Calculated properties

We ran rev-vdW-DF2 on the reaction AlH(EtCp)* → Al(EtCp)* + H* on Al-terminated NiAl(100) and found that its Al-H bond length in the transition state (breaking bond) is 2.75 Å, its transition-state imaginary-mode wavenumber with immobile slab atoms, sign dropped is 558 cm⁻¹, its net atomic Bader charges summed over the adsorbate in the transition state is -3.23 e and its ZPE correction to the forward barrier is -0.08 eV.

When the reaction AlH2(Me-amd)* → AlH(Me-amd)* + H* on Co(0001) (Me-amd: N,N'-dimethylacetamidinate) is calculated with rev-vdW-DF2 (remark: the barrier may be too low, as DFT didn't follow the whole path), the Al-H bond length in the transition state (breaking bond) is 2.10 Å, the transition-state imaginary-mode wavenumber with immobile slab atoms, sign dropped is 323 cm⁻¹, the net atomic Bader charges summed over the adsorbate in the transition state is 0.46 e and the ZPE correction to the forward barrier is -0.05 eV.